Simulation summary

Formula, Symmetry, Case, Functional, Calculated band gap [eV], observed
RuTlF6 (11-20), "R-3m, no. 166", 15.5 Å film, DFT-PBEsol, 0.79, -
SrCaRuGa, Pm, -, HSE03, 0.00, -
BaZn2Al (11-20), "R3m, no. 160", 8.7 Å film, sX-LDA, 0.00, -
Cu3Au-type NbIr3, -, -, DFT-HSE06, 0.00, -
BaInSnH, "P3m1, no. 156", -, DFT-HSE06, 0.88, -
AuCuAlInTe4, "C2, no. 5", -, CAM-B3LYP, 3.49, -
ScHfIr2, P4/mmm, "(110) surface, 8.8 Å film", DFT-HSE06, 0.00, -
SrIn2SnO6, R-3, -, HISS+SOC, 4.85, -
YNiGe2 (100), "Cmcm, no. 63", 6.1 Å film, HSE03, 0.00, -
Zr2Ti2MoC4, "Cm, no. 8", -, DFT-PBEsol, 0.00, -
Mg2Pd3Sb (11-20), "P-3m1, no. 164", 9.1 Å film, DFT-HSE06, 0.00, -
CaCo4In6 (001), "I-42m, no. 121", 14.3 Å film, HISS, 0.00, -
In2AlGaS3Se, -, 2D sheet, HSE06@PBE, 2.82, -
Ir2Pd3, R-3m, "(10-11) surface, 4.7 Å film", DFT-PBEsol, 0.00, -
BaPdS2, -, "(110) film, about 11 Å thick, with Sr for the outermost Ba", DFT-HSE06, 1.59, -
Ca3Ga4Al2 (010), "C2/m, no. 12", 6.6 Å film, HSEsol, 0.00, -
CaLaAsSe (11-20), "R3m, no. 160", 12.8 Å film, DFT-HSE06, 1.25, -
AgZn4, "I4/mmm, no. 139", -, HSE12, 0.00, -
VHfNbC3, P3m1, "(11-20) surface, 7.8 Å film", DFT-HSE06, 0.00, -
Sr3Al2Sn2 (100), "Immm, no. 71", 11.1 Å film, DFT-HSE06, 0.00, -
Ca3N2 (11-20), "P-3m1, no. 164", 11.5 Å film, DFT-HSE06, 1.44, "bulk Ca3N2 (α, anti-bixbyite, Ia-3): band gap 1.55 eV"
KH2N, P21212, "(100) surface, 9.2 Å film", DFT-HSE06, 3.06, -
InAl2Sb3 (010), "Cc, no. 9", 20.0 Å film, HISS+SOC, 1.28, -
face-centered cubic Ac, -, -, LDA (VWN), 0.00, -
Y4AgIn (110), "P4/mmm, no. 123", 7.5 Å film, HISS, 0.00, -
Sr2CuAgZn, Cm, -, DFT-PBEsol, 0.00, -
PdCuIn4, "I422, no. 97", -, DFT-HSE06, 0.00, -
Mg2Ir3Sb, -, "film, in (10-10) orientation,, about 8 Å thick (on the ordered crystal's own axes), with Zn for the outermost Mg", DFT-PBEsol, 0.00, -
Cs2ThI6, P-3m1, -, DFT-r2SCAN, 3.44, -
SrPdAl3, -, "film, in (100) orientation,, about 13 Å thick", HISS, 0.00, -
CaZrO3 (010), "Cmcm, no. 63", 20.7 Å film, HISS, 3.22, -
ThIrBi, -, "(110) film, about 7 Å thick, with Y for the outermost Th", mBEEF, 0.00, -